When the recoil ejection of H from the surface of Si(100)(2×1) with H–Si–Si–H dimers after taking up 2.5 × 10¹⁴ HF/cm² (PKA: H with 1 H–Si bond to the surface, depth from topmost atom: 0.31 Å, E_PKA = 3.707 eV, direction: outward normal, cell: 1.18 nm², temperature: 0 K, one trajectory) is calculated with r2SCAN molecular dynamics, the normal component of the H kinetic energy after 2.14 fs is 2.58 eV, the normal component of the H kinetic energy after 4.96 fs is 1.15 eV, the normal component of the H kinetic energy after 9.24 fs is 0.50 eV and the normal component of the H kinetic energy after 15.34 fs is 0.25 eV.